DFT results

We ran evGW0@r²SCAN on Pb4SnGeBr12 (C2/m) and found that its calculated energy gap is 3.23 eV. We ran PBEsol on NbAu2(10-10) (P6/mmm) (16.0 Å thick film) and found that its calculated energy gap is 0.00 eV. When the (11-20) surface of CoCu6Al (R-3m) (8.0 Å film) is calculated with HSE06, the calculated energy gap is 0.00 eV. We ran r2SCAN on SmVO3 (Pnma) and found that its calculated energy gap is 0.00 eV. We ran r2SCAN on TaRu6Ga5(010) (Cmmm) (12.8 Å thick film) and found that its calculated energy gap is 0.00 eV. We ran SOGGA on a (10-10) surface slab of MgY3N (thickness ≈ 8 Å, indexed as {211} in the underlying cubic cell, Sc substituted for the outermost Y) and found that its calculated energy gap is 0.00 eV. We ran PBEsol on Y2AuP2O(110) (C2/m) (3.8 Å thick film) and found that its calculated energy gap is 0.91 eV. When Sn7Si5 (Cm) is calculated with r2SCAN (remark: doubtful: so small a gap may close between the k-points), the calculated energy gap is 0.09 eV. We ran optB88-vdW on HfZrGa2 (I-4m2) and found that its calculated energy gap is 0.00 eV. We ran HSE06 on BaMnWO6 (P312) and found that its calculated energy gap is 3.73 eV. We ran DD-RSH-CAM on Ca3MgTi4O12 (Pm) and found that its calculated energy gap is 5.07 eV. When CsHgBiF6(11-20) (P312) (9.4 Å thick film) is calculated with HSE06, the calculated energy gap is 4.37 eV. We ran HSEsol on Mg3Zr4(101) (I4/mmm) (9.1 Å thick film) and found that its calculated energy gap is 0.00 eV. When the (010) surface of RuSbAs (P21/c) (12.8 Å film) is calculated with HISS+SOC, the calculated energy gap is 0.79 eV. We ran HSE06 on B5P2AsBiSb (P1) and found that its calculated energy gap is 1.43 eV. When Mo2Ge3(001) (C2/m) (8.0 Å thick film) is calculated with HSE06, the calculated energy gap is 0.00 eV.